Calculated properties

[r²SCAN] InGaZnO4 in a low-density amorphous state at 4.75 g/cm³, Zn atom (bonded to 4 O; 3.51 Å from the defect) at an O vacancy holding one H (charge +1; as H on metal; the missing O was bonded to 1 In and 2 Ga; nearest metals In at 2.0 Å, Ga at 2.7 Å, Ga at 2.9 Å, Zn at 3.2 Å and Zn at 3.3 Å) (remark: such values missed their lab check; a learned potential made the glass; includes a lasting rearrangement of the glass): nuclear quadrupole coupling constant C_Q of ⁶⁷Zn = 46.0 MHz, asymmetry parameter of the nuclear quadrupole interaction = 0.55
[LAK on r2SCAN geometries] amorphous In-Ga-Zn oxide (In:Ga:Zn = 2:2:1), Zn atom (bonded to 4 O; 2.58 Å from the defect) at interstitial H (charge +1; as a hydroxyl; nearest metals Ga at 2.4 Å, Zn at 2.6 Å, In at 2.7 Å, Ga at 2.8 Å and In at 2.9 Å) (remark: such values missed their lab check; a learned potential made the glass): nuclear quadrupole coupling constant C_Q of ⁶⁷Zn = -35.5 MHz
[r²SCAN] amorphous In-Zn mixed oxide with a molar In-to-Zn ratio of 1:5, Zn atom (bonded to 4 O; 3.96 Å from the defect) at an O vacancy holding two H (charge +2; as one H on metal and a hydroxyl; the missing O was bonded to 3 In; nearest metals In at 2.1 Å, In at 2.2 Å, In at 2.9 Å, Zn at 3.5 Å and In at 3.6 Å) (remark: such values missed their lab check; a learned potential made the glass): nuclear quadrupole coupling constant C_Q of ⁶⁷Zn = -4.9 MHz, asymmetry parameter of the nuclear quadrupole interaction = 0.30
[HSE06 on r2SCAN geometries] amorphous In-Zn mixed oxide with a molar In-to-Zn ratio of 1:3, Zn atom (bonded to 4 O; 3.82 Å from the defect) at an O vacancy (charge 0; the missing O was bonded to 1 In and 3 Zn; nearest metals Zn at 1.7 Å, In at 1.9 Å, Zn at 1.9 Å, Zn at 2.2 Å and Zn at 3.0 Å) (remark: such values missed their lab check; a learned potential made the glass; it may ionize in a larger cell): nuclear quadrupole coupling constant C_Q of ⁶⁷Zn = -21.8 MHz
[HSE06 on r2SCAN geometries] amorphous In-Ga-Zn oxide (In:Ga:Zn = 2:1:1), Zn atom (bonded to 4 O at 1.93 to 2.02 Å), defect-free, quenched sample 5 (remark: such values missed their lab check; a learned potential made the glass): nuclear quadrupole coupling constant C_Q of ⁶⁷Zn = -18.6 MHz
[LAK on r2SCAN geometries] non-crystalline In–Ga–Zn oxide with [In]:[Ga]:[Zn] = 3:1:1, Zn atom (bonded to 4 O; to 5 O without the defect; 2.57 Å from the defect) at an O vacancy holding one H (charge -1; as H on metal; the missing O was bonded to 2 In and 1 Zn; nearest metals In at 1.6 Å, In at 2.1 Å, In at 2.2 Å, Zn at 2.6 Å and Zn at 3.1 Å) (remark: such values missed their lab check; a learned potential made the glass; it may ionize in a larger cell; metals trap two of the electrons, and in HSE06 such forms are almost never as stable as charge +1; the sign means little, as η is near 1): nuclear quadrupole coupling constant C_Q of ⁶⁷Zn = -23.6 MHz
[r²SCAN] amorphous Ga-Zn mixed oxide with a molar Ga-to-Zn ratio of 1:1, Zn atom (bonded to 4 O; 3.66 Å from the defect) at an O vacancy (charge 0; the missing O was bonded to 2 Ga and 1 Zn; nearest metals Zn at 1.6 Å, Ga at 1.6 Å, Ga at 2.7 Å, Zn at 3.7 Å and Ga at 3.7 Å) (remark: such values missed their lab check; a learned potential made the glass): nuclear quadrupole coupling constant C_Q of ⁶⁷Zn = 13.1 MHz, asymmetry parameter of the nuclear quadrupole interaction = 0.47
[LAK on r2SCAN geometries] non-crystalline In–Ga–Zn oxide with [In]:[Ga]:[Zn] = 1:3:6, Zn atom (bonded to 3 O; to 4 O without the defect; 1.43 Å from the defect) at an O vacancy (charge 0; the missing O was bonded to 1 Ga and 3 Zn; nearest metals Zn at 1.4 Å, Zn at 1.6 Å, Zn at 2.0 Å, Ga at 2.5 Å and Zn at 2.9 Å) (remark: such values missed their lab check; a learned potential made the glass): nuclear quadrupole coupling constant C_Q of ⁶⁷Zn = 17.2 MHz
[LAK on r2SCAN geometries] amorphous In-Ga-Zn oxide (In:Ga:Zn = 2:1:2), Zn atom (bonded to 4 O; 3.37 Å from the defect) at interstitial H (charge +1; as a hydroxyl; nearest metals Zn at 2.5 Å, Zn at 2.5 Å, Zn at 2.5 Å, In at 2.6 Å and In at 2.7 Å) (remark: such values missed their lab check; a learned potential made the glass; the structure isn't a minimum in HSE06; the sign means little, as η is near 1): nuclear quadrupole coupling constant C_Q of ⁶⁷Zn = 17.9 MHz
[r²SCAN] non-crystalline In–Ga–Zn oxide with [In]:[Ga]:[Zn] = 5:1:6, Zn atom (bonded to 4 O; 3.66 Å from the defect) at interstitial H (charge +1; as a hydroxyl; nearest metals Zn at 2.5 Å, Zn at 2.6 Å, In at 2.6 Å, In at 2.6 Å and In at 2.8 Å) (remark: such values missed their lab check; a learned potential made the glass; the sign means little, as η is near 1): nuclear quadrupole coupling constant C_Q of ⁶⁷Zn = -22.1 MHz, asymmetry parameter of the nuclear quadrupole interaction = 0.91
[HSE06 on r2SCAN geometries] amorphous In-Ga-Zn oxide (In:Ga:Zn = 1:3:2), Zn atom (bonded to 4 O; 3.99 Å from the defect) at interstitial H (charge -1; as a hydroxyl; nearest metals Ga at 2.4 Å, Ga at 2.5 Å, Zn at 2.6 Å, Zn at 2.7 Å and In at 2.8 Å) (remark: such values missed their lab check; a learned potential made the glass; metals trap two of the electrons, and in HSE06 such forms are almost never as stable as charge +1): nuclear quadrupole coupling constant C_Q of ⁶⁷Zn = 24.2 MHz
[HSE06 on r2SCAN geometries] amorphous Ga-Zn oxide (Ga:Zn = 1:5), Zn atom (bonded to 4 O; 3.74 Å from the defect) at an O vacancy (charge +2; the missing O was bonded to 4 Zn; nearest metals Zn at 2.4 Å, Zn at 2.5 Å, Zn at 2.5 Å, Zn at 2.7 Å and Zn at 3.6 Å) (remark: such values missed their lab check; a learned potential made the glass): nuclear quadrupole coupling constant C_Q of ⁶⁷Zn = -24.6 MHz
[r²SCAN] non-crystalline In–Ga–Zn oxide with [In]:[Ga]:[Zn] = 1:1:2, Zn atom (bonded to 4 O at 1.89 to 2.04 Å), no defects, quench #6 (remark: such values missed their lab check; a learned potential made the glass): nuclear quadrupole coupling constant C_Q of ⁶⁷Zn = 21.9 MHz, asymmetry parameter of the nuclear quadrupole interaction = 0.81
[HSE06 on r2SCAN geometries] non-crystalline In–Ga–Zn oxide with [In]:[Ga]:[Zn] = 1:1:4, Zn atom (bonded to 4 O; 3.22 Å from the defect) at an O vacancy holding two H (charge 0; as two H on metals; the missing O was bonded to 4 Zn; nearest metals Zn at 1.9 Å, Zn at 2.0 Å, Zn at 2.1 Å, Zn at 2.1 Å and Zn at 3.7 Å) (remark: such values missed their lab check; a learned potential made the glass; includes a lasting rearrangement of the glass): nuclear quadrupole coupling constant C_Q of ⁶⁷Zn = -20.5 MHz
[HSE06 on r2SCAN geometries] non-crystalline In–Ga–Zn oxide with [In]:[Ga]:[Zn] = 5:1:3, Zn atom (bonded to 5 O; 2.80 Å from the defect) at interstitial H (charge +1; as a hydroxyl; nearest metals In at 2.5 Å, In at 2.7 Å, Zn at 2.8 Å, In at 2.9 Å and In at 3.0 Å) (remark: such values missed their lab check; a learned potential made the glass; the sign means little, as η is near 1): nuclear quadrupole coupling constant C_Q of ⁶⁷Zn = -25.6 MHz